Calculated properties

Q: What does harmonic transition-state theory on optB88-vdW//rev-vdW-DF2 give for the reaction Mo(C6H6)2* + O* → Mo(C6H6)* + cyclo[CH(O)CHCHCHCHCH]* on Mo(321) (remark: the same calculation in rev-vdW-DF2 missed its lab check on barriers; an adsorbate's ring lies on the surface, and has nearly left its metal; the barrier may be far too high, as the path may not begin at the reactant's lowest pose; only an estimate, as no saddle converged)?
A: The log10(kf/s⁻¹) at 200 °C, per site at unit coverages is -12.9, the log10(kf/s⁻¹) at 300 °C, per site at unit coverages is -8.3 and the log10(kf/s⁻¹) at 400 °C, per site at unit coverages is -5.0.

Task: estimate the r2SCAN meta-GGA result for an O atom (bonded to 2 In and 1 Ga; 3.20 Å from the defect) at interstitial H (charge +1; as a hydroxyl; nearest metals In at 2.5 Å, In at 2.7 Å, In at 2.7 Å, In at 2.8 Å and In at 2.9 Å) in In-Ga-O in the amorphous phase (In:Ga at. ratio 2:1) (remark: such values missed their lab check; a learned potential made the glass).
Answer: C_Q(¹⁷O) 4.42 MHz and electric field gradient asymmetry parameter 0.61

Q: What does HSE06 ΔSCF on r2SCAN geometries give for Cl replacing Te paired with the Cd vacancy in zinc-blende CdTe (space group F4̄3m, No. 216) (charge -1, atom: Cl with 3 Cd at 2.74 Å, part of the defect) (remark: such values missed their lab check, which had only other elements)?
A: The Cl 2p binding energy minus that of chlorine substituting for tellurium in charge state +1 is -0.54 eV.

Task: estimate the HSE06 on r2SCAN geometries result for an H atom (neighbours In at 1.82 Å (which has 4 O), In at 1.97 Å (5 O); nearest O at 2.50 and 2.70 Å) at an O vacancy holding one H (charge -1; as H on metal; the missing O was bonded to 4 In; nearest metals In at 2.0 Å, In at 2.2 Å, In at 2.3 Å, In at 2.4 Å and Zn at 3.3 Å) in In-Zn-O in the amorphous phase (In:Zn at. ratio 5:1) (remark: such values missed their lab check, which had only other elements; a learned potential made the glass; it may ionize in a larger cell; metals trap two of the electrons, and in HSE06 such forms are almost never as stable as charge +1).
Answer: ²H C_Q 0.062 MHz and electric field gradient asymmetry parameter 0.17